Computed values

Ba₃SrSi₈ in R32, substitutional Ge impurity at the Si site (Ge(Si)) (site 2 of 2), 1 in 16 by PET-OMAD-S (machine-learned potential) => energy of substitution -0.2 eV
TiTaSi₄ in C2, substitutional Sb impurity at the Si site (Sb(Si)) (site 1 of 4), 1 in 20 by rev-vdW-DF2 (remark: doubtful: it includes the strain energy of another functional's geometry) => energy of substitution 2.3 eV